{"compound": "Sr2Cu3O4Cl2", "space_group": "I4/mmm", "system": "(103) surface, ending in O2Cl over Sr, from the bulk band edges", "method": "HSE", "electron affinity [eV]": 3.08}
{"compound": "indium gallium zinc oxide (InGaZnO4)", "space_group": "P2/m, #10", "system": "In vacancy, long-range-ordered alloy", "method": "PBE0", "remark": "the host may rearrange around v_In(0)", "transition level above valence band (0/-2) [eV]": 1.76}